Computed values

amorphous InGaZnO4 (cooled at 270 K/ps), In atom (neighbours O at 2.16, 2.17, 2.18, 2.18 and 2.24 Å; nearest metal Ga at 2.87 Å; 2.14 Å from the defect) at an O vacancy (charge +1; the missing O was bonded to 3 In and 1 Ga; nearest metals In at 1.5 Å, In at 2.1 Å, In at 2.4 Å, Ga at 2.8 Å and In at 3.6 Å); r2SCAN meta-GGA (remark: a learned potential made the glass; this form is never the stable one in HSE06); spin-up minus spin-down s-electron count in the atomic PAW sphere: 0.065 electrons; p-orbital spin population in the atom's PAW sphere: 0.055 electrons; on-site d spin population (PAW sphere): 0.008 electrons